Calculations on wurtzite AlN alloyed with Be and Ti at 25% and 25% of the cation sites, respectively (fully relaxed, one Al<sub>24</sub>Be<sub>12</sub>Ti<sub>12</sub>N<sub>48</sub> SQS, lowest unconstrained polarization switching pathway found for 48 f.u.) with DFT (LDA) (remark: not checked against measurements) yield a switching barrier E<sub>b</sub> of 55.3 meV per formula unit.
With r2SCAN+rVV10, we obtain for the reaction F(g) → F(surface) on 4H-SiC(11-20) with 29.8 F per nm² adsorbed onto the initially bare surface (surface area of 1.07 nm² per cell) (remark: this method missed its lab check on metals; a rebuilt layer, which a real surface needn't reach) an integral reaction energy at this coverage, averaged from zero coverage of -4.92 eV.
With r2SCAN with a full core hole, we obtain for an O atom (neighbours Zn at 2.02 Å (which has 4 O), In at 2.05 Å (5 O), In at 2.12 Å (6 O)) in a-InGaZnO (In:Ga:Zn = 10:1:1) (defect-free, melt-quenched sample 6, broadened by 1 eV, energy scale aligned to the experimental peak of ZnO) (remark: such values missed their lab check; a learned potential made the glass) a X-ray absorption onset E<sub>onset</sub> at the O K edge (0.25 Mb criterion) of 531.22 eV, an absorption-weighted mean photon energy ⟨E⟩ at the O K edge from 528 to 548 eV of 538.40 eV, an energy of the 1st of 3 peaks in the oxygen K-edge X-ray absorption spectrum of 532.9 eV, a photon energy of O K-edge absorption peak 2 of 3 of 536.8 eV and an energy position of peak 3 of 3 in the O K-edge absorption spectrum of 540.3 eV.
With DFT-r2SCAN, we obtain for a silicon vacancy (V_Si) near the interface of SiO<sub>2</sub> with (110)-oriented Si<sub>0.75</sub>Ge<sub>0.25</sub> coherently strained to silicon (distance into Si<sub>0.75</sub>Ge<sub>0.25</sub> from interface 1: 2.9 Å, first coordination shell of 2 Ge and 2 Si) (remark: one site in one model; shallow levels aren't counted; includes a wider rearrangement of the stack; its rebonding leaves an atom further out short of a bond) an equilibrium charge state with E<sub>F</sub> = E<sub>VBM</sub> of Si<sub>0.75</sub>Ge<sub>0.25</sub> of 0.00 e and a thermodynamically stable charge state at E<sub>F</sub> = E<sub>CBM</sub> in Si<sub>0.75</sub>Ge<sub>0.25</sub> of -2 e.
Calculations on the etch step (*O)2SiF2 + SF4(g) → (*O)SiF3 + *OSF3 (SF4 breaking the Si-O back bond; once the site has reacted with 1 HF) on amorphous SiO2 with 4.1 OH per nm² (at the Si that starts bonded to F at 1.57, F at 1.58, O at 1.59 and O at 1.61 Å, whose 1.61 Å bond breaks, 1.45 nm² cell) with r2SCAN+rVV10 (remark: not checked against measurements; one patch of a glass that a learned potential made; one site of one small amorphous model; the surface is metastable, as it has a lower form) yield an E<sub>ads</sub> of the reactant (negative if bound) of -0.61 eV, a reaction energy ΔE<sub>r</sub> (product relative to isolated reactants) of -0.38 eV and a reaction energy from separated reactants to product at the most favorable site found of -0.84 eV.
With harmonic transition-state theory on RPBE//rev-vdW-DF2, we obtain for the Si<sub>3</sub>H<sub>8</sub>* → SiH<sub>3</sub>SiH<sub>2</sub>* + SiH<sub>3</sub>* step on Si-terminated NiSi<sub>2</sub>(111) already holding 5.2 CH<sub>2</sub>CHCH<sub>2</sub>* per nm² (in-plane cell area 1.15 nm²) (remark: the surface itself rearranges; the layer rearranges into a higher form than its reference, and a lower one may exist; the layer has a lower arrangement that the search missed; the search may have missed a lower arrangement of the layer; no saddle, and the path may rise further) a log10 k<sub>b</sub> (s⁻¹ per site, unit coverages) at 300 °C of 3.0.
With harmonic transition-state theory on r2SCAN+rVV10//rev-vdW-DF2, we obtain for the reaction Rh(CH2CHCH2)3* → Rh(CH2CHCH2)2(CH2CHCH)* + H* on Rh(100) (remark: the same calculation in rev-vdW-DF2 missed its lab check on barriers; a bond is so stretched that an adsorbate may be little more than its pieces; it probably has a faster way to split) a log10 k<sub>f</sub>(200 °C) in s⁻¹ of 11.5, a log10 k<sub>f</sub>(300 °C) in s⁻¹ of 11.8, a log10 k<sub>f</sub>(400 °C) in s⁻¹ of 12.1 and a log10 k<sub>b</sub> (s⁻¹ per site, unit coverages) at 300 °C of 5.2.
Calculations on the reaction Ru(Me-amd)2(CO)2* → Ru(Me-amd)2(CO)* + CO* on Ru(0001) precovered with 3.8 NH per nm² (1.59 nm² cell, Me-amd: N,N'-dimethylacetamidinate) with harmonic transition-state theory on RPBE//rev-vdW-DF2 (remark: may be too fast, as any rise to the separated fragments isn't counted; the reactant is unbound in this method, so this means little) yield a log10 k<sub>f</sub>(200 °C) in s⁻¹ of 9.6, a log10 k<sub>f</sub>(300 °C) in s⁻¹ of 10.2 and a log10 k<sub>f</sub>(400 °C) in s⁻¹ of 10.7.
Calculations on Lu-doped polar orthorhombic ZrO<sub>2</sub> (Pca2₁) with Lu on 6.25% of cation sites and charge-compensating vacancies on 1.56% of O sites ((111)-oriented film at -2% epitaxial strain, biaxial, one Zr<sub>30</sub>Lu<sub>2</sub>O<sub>63</sub> special quasirandom structure, uniform switching through the Pbcm phase, oxygen ions passing through the cation planes) with HSE06 on r2SCAN+rVV10 geometries (remark: not checked against measurements) yield a switching barrier E<sub>b</sub> of 155.6 meV per formula unit.
Calculations on the transition state of the gas-phase ligand exchange Ti(CH3)2Cp2 + AlCl3 → Ti(CH3)2CpCl + AlCpCl2 (spin multiplicity 1, reaction step 2/2) with ωB97X-D3(BJ) yield an interatomic distance R(Ti-C) for the bond cleaved during the reaction of 3.56 angstrom, a Mayer bond order of the reaction's scissile Ti–C bond of 0.04, an interatomic distance R(Al-Cl) for the bond cleaved during the reaction of 2.37 angstrom, a Mayer bond order of the reaction's scissile Al–Cl bond of 0.53, a Ti–Cl separation for the bond created by the reaction of 2.36 angstrom and a MBO of the Ti–Cl bond that forms in the reaction of 0.72.
With B2GP-PLYP-D3(BJ)//ωB97X-D3(BJ), we obtain for gaseous Co(CF3)(CO)3 (name: tricarbonyl(trifluoromethyl)cobalt) (remark: not checked against measurements; spin-contaminated) an anion VDE of 2.59 eV.
Calculations on interstitial N near the interface of amorphous Al2O3 on amorphous InGaZn4O7 (1.7 Å into the amorphous InGaZn4O7 from interface 1, bonded to 1 Al + 2 O at charge +3, bonded to 1 O + 3 Zn at charge -1, Fermi level at the VBM of amorphous InGaZn4O7, against N2 molecules) with DFT-r2SCAN (remark: one site in one model; not converged with the cell's size; its depth differs with its charge; not checked against measurements) yield an E<sub>f</sub> (q = +3) of 0.47 eV and an E<sub>f</sub> (q = +2) of 0.86 eV.
With r2SCAN on r2SCAN+rVV10 geometries, we obtain for an unsupported (001) nanosheet comprising 6 cationic layers of m-ZrO<sub>2</sub> (P21/c) (2x1 cell, bare film, Sm-doped at 2 Zr sites with 1 O vacancy, cell area 54 Å², dopants in the 2nd cation layer) (remark: not checked against measurements; includes a lasting rearrangement of the host) a Sm doping energy relative to bixbyite Sm<sub>2</sub>O<sub>3</sub> as reactant and monoclinic ZrO<sub>2</sub> as product of -0.183 eV per Sm and a change in vacuum-level offset upon doping (face nearer the dopants minus far face) of -0.52 eV.
With DFT-r2SCAN, we obtain for an iodine interstitial in RuSi (space group Pm-3m) (lowest-energy site, I kicks out Si and occupies its site, I coordinated by 8 Ru and 7 Si, host Si displaced off-lattice, I referenced to HI with H<sub>2</sub> as by-product) (remark: not checked against measurements; the small cell strains the interstitial, raising its energy) a solution energy without ZPE correction of 12.56 eV and an E<sub>sol</sub> (with ZPE) of 12.58 eV.
With r2SCAN+rVV10, we obtain for the ligand transfer O* + Hacac → O-H* + acac*, which hands acac to a top Ni atom (originally bonded to 5 O) on NiO(100) at zero adsorbate coverage (surface area of 1.38 nm² per cell) (remark: not checked against measurements) a reactant adsorption energy before reaction (negative means binding) of -1.29 eV and a ΔE from the separated reactants to the product of -1.41 eV.
With RPBE ΔSCF on r2SCAN+rVV10 geometries, we obtain for a Cl atom (in Cl4W; bonded to W, and to Pt of the surface) of the adsorbed product of the step WCl5 → WCl4* + Cl* on clean (111) surface of platinum (coverage = 0.94/nm2) (remark: its lab check passed, but had no case like this; the program warned about the relaxation's electronic state; the product may have lower forms) a BE(Cl 2p3/2) relative to the Fermi edge with single-line experimental calibration of 197.88 eV.
With ωB97M-V/SMD//B3LYP-D4, we obtain for Si–Si bond cleavage in the silicon cluster model SiF<sub>3</sub>-SiF<sub>3</sub> by HF<sub>2</sub>⁻ in aqueous solution (3 extra explicit H2O, [etchant] = 1 M, associative pathway) (remark: this method missed its lab check) a Gibbs free energy of the reactant complex relative to the separated reactants at 25 °C of -27.5 kJ mol⁻¹, a relative Gibbs energy of intermediate 1 (adduct, 25 °C, separated reactants = 0) of -61.1 kJ mol⁻¹, a ΔG(isolated reactants → TS2) at 25 °C (Si-F formation and 2 H transfers in TS2) of -60.3 kJ mol⁻¹, a free energy of intermediate 2 (an adduct) with respect to the isolated reactants at 25 °C of -83.1 kJ mol⁻¹, a ΔG(TS3) vs. separated reactants, Si–Si bond breaking, T = 25 °C of -48.1 kJ mol⁻¹ and a free energy of the third intermediate, with the bond cleaved and a new group attached to the centre, with respect to the isolated reactants at 25 °C of -60.1 kJ mol⁻¹.
Calculations on Co2 adsorbed on clean wurtzite ZnO(10-10) (most stable configuration found, no reaction with the surface) with r2SCAN+rVV10 (remark: this method missed its lab check; rests on an intact structure that is metastable against reacting with the surface; the reference is hcp Co, though this method puts fcc lower) yield an E<sub>f</sub>/atom, referenced to the bulk metal of 1.99 eV.
With LAK on r2SCAN geometries, we obtain for an H atom (neighbours Ga at 1.54 Å (which has 3 O), Ga at 2.02 Å (5 O); nearest O at 2.32 and 2.46 Å) at an O vacancy holding one H (charge 0; as H on metal; the missing O was bonded to 3 Ga; nearest metals Ga at 1.9 Å, Ga at 1.9 Å, Ga at 2.5 Å, Ga at 3.3 Å and Ga at 3.5 Å) in amorphous indium gallium oxide with an atomic In:Ga ratio of 1:5 (remark: not checked against measurements; a learned potential made the glass; this form is never the stable one in HSE06) an isotropic hyperfine constant A<sub>iso</sub> of ¹H of 4.3 MHz, a smallest-magnitude principal value of the ¹H hyperfine tensor of 2.9 MHz, a principal ¹H hyperfine coupling constant of intermediate magnitude of 3.3 MHz and a ¹H HFCC (largest-magnitude principal component) of 6.7 MHz.
Calculations on *CH<sub>2</sub>CHCH<sub>2</sub> + *O → *CH<sub>2</sub>CHCH + *OH on Ir(100) with rev-vdW-DF2 yield a d<sub>TS</sub>(C-H), breaking bond of 1.40 angstrom, a H–O distance in the transition state, forming bond of 1.22 angstrom, a magnitude of the imaginary frequency at the transition state in the rigid-slab approximation of 1481 cm-1, a net QTAIM charge on the adsorbate in the transition state of -0.76 e and a ZPVE correction to the forward barrier height of -0.17 eV.
Calculations on a Si vacancy defect near the (001) Si/Si<sub>3</sub>N<sub>4</sub> interface (1.2 Å from interface 1 into the Si, bonds to 2 N and 2 Si) with DFT-HSE06 (remark: one site in one model; the defect moves or rebonds away from this site; its rebonding leaves an atom further out short of a bond; this method missed its lab check) yield an A<sub>iso</sub>(29Si) of the atom with the highest spin population, q = -1 of -376.1 MHz.
With DFT-HSE06, we obtain for an O vacancy with added N near the interface of orthorhombic HfO2(100) on amorphous SiO2 (0.3 Å into the orthorhombic HfO2 from interface 1) (remark: one site in one model; this method missed its lab check) an A<sub>iso</sub>(14N) of the atom with the highest spin population, q = +2 of 30.7 MHz.
With DFT-HSE06, we obtain for S on Si's site next to Sb on Si's site in diamond cubic Si (space group Fd-3m) (in its lowest form at each charge) a lowest eigenvalue of the elastic dipole tensor in charge state 0 (positive for lattice expansion) of 2.5 eV, a P<sub>2</sub> (q = 0), elastic dipole tensor eigenvalue with P<sub>1</sub> ≤ P<sub>2</sub> ≤ P<sub>3</sub> (positive for expansion) of 2.5 eV and an elastic dipole tensor, max. principal value (q = 0, > 0 for expansion) of 11.8 eV.
With rev-vdW-DF2//r2SCAN+rVV10, we obtain for the reaction Zr(OCH3)3* + F* → Zr vacancy + ZrF(OCH3)3(g) at a top Zr atom (originally bonded to 6 F) on ZrF<sub>4</sub> (amorphous) (surface area of 1.39 nm² per cell) (remark: not checked against measurements; a state may be metastable; one site of one small amorphous model) an energy required for desorption of the etch product of 3.20 eV.
With DFT-r2SCAN, we obtain for the Mn-C pair (Mn on Al's site and C off-centre on a vacant Ni site) in NiAl (space group Pm-3m) (CsCl type structure, 108-site supercell, 3.78 Å apart, on lattice sites 4.75 Å apart, sharing 1 host neighbour, C beside 1 Ni and 4 Al) a magnetic moment on the Mn atom of 3.77 Bohr magnetons and a magnetic moment on the C atom of 0.01 Bohr magnetons.
Calculations on a suspended (110)-oriented film, 1.12 nm in thickness, of Mo<sub>3</sub>Si (space group Pm-3n) (13 atomic planes thick, silicon outermost on each side) with DFT-r2SCAN (remark: not checked against measurements) yield a formation energy per atom relative to the bulk compound at 0 K (chemical potential of excess atoms taken from silicon in the diamond structure) of 0.275 eV atom⁻¹ and a nominal-area surface energy γ (0 K, excess atoms at the chemical potential of bulk Si in the diamond structure) of 1.69 J/m^2.
With DD-PBE0 on HSE06 geometries, we obtain for a copper–carbon defect pair (Cu<sub>i</sub>–C<sub>O</sub>) in α-Al<sub>2</sub>O<sub>3</sub> (space group R-3c) (charge 0, spin 1/2, about C1 symmetry, nucleus: Cu with 1 C at 1.91 Å, 5 O at 2.04 to 2.10 Å and 2 Al at 2.21 to 2.23 Å, part of the defect and with the most spin) (remark: not checked against measurements) a ⁶³Cu NQCC (eQV_zz/h) of -43.9 MHz.
Calculations on an O atom (bonded to 2 In and 2 Ga; 3.06 Å from the defect) at an O vacancy holding one H (charge +1; as H on metal; the missing O was bonded to 2 Ga and 1 Zn; nearest metals Ga at 1.9 Å, Ga at 1.9 Å, Zn at 2.3 Å, Zn at 3.6 Å and Zn at 3.7 Å) in amorphous In-Ga-Zn oxide (In:Ga:Zn = 1:4:1) with LAK on r2SCAN geometries (remark: such values missed their lab check; a learned potential made the glass) yield a NQCC C_Q for ¹⁷O of 4.69 MHz.
With PBEsol ΔSCF on r2SCAN+rVV10 geometries, we obtain for a surface W atom (bonded to 10 W, and to Cl of the adsorbate; level with the adsorbate-free surface's top heavy atom; one of 3 alike) beside the adsorbed product of the step AlCl3 → AlCl2* + Cl* on bare W(110) (coverage 0.88 per nm²) (remark: its lab check passed, but had no case like this; the product may have lower forms) a BE(W 4f7/2) relative to the Fermi edge with single-line experimental calibration of 31.25 eV and a XPS chemical shift of W 4f7/2 from the substrate component of -0.14 eV.
With DFT-r2SCAN, we obtain for an In atom (bonded to 5 O; 3.79 Å from the defect) at interstitial H (charge -1; as H on metal; nearest metals In at 1.9 Å, In at 1.9 Å, Zn at 2.3 Å, In at 2.7 Å and Ga at 3.3 Å) in amorphous In-Ga-Zn oxide (In:Ga:Zn = 3:2:1) (remark: such values missed their lab check, which had only other elements; a learned potential made the glass; usually not the lowest form at this charge) a C_Q(¹¹⁵In) of -248 MHz and an electric-field-gradient (EFG) asymmetry η of 0.52.
With r2SCAN+rVV10, we obtain for an isolated Co atom adsorbed on Mo(110) covered by two pseudomorphic Pd overlayers (remark: this method missed its lab check on metal adatoms; probably depends on the cell's size; the added element's arrangement is assumed) an adsorption energy relative to the free atom (negative = bound) of -4.029 eV.
With DFT-HSE06, we obtain for an O vacancy with added S near the interface of amorphous SiO2 on amorphous InGaZnO4 (3.3 Å into the amorphous InGaZnO4 from interface 1) (remark: one site in one model; a metastable level; includes a wider rearrangement of the stack; an unsure charge correction; its depth differs with its charge; this method missed its lab check) a thermodynamic charge-state transition energy (+3/+2) measured from the valence band top of amorphous InGaZnO<sub>4</sub> of 1.40 eV.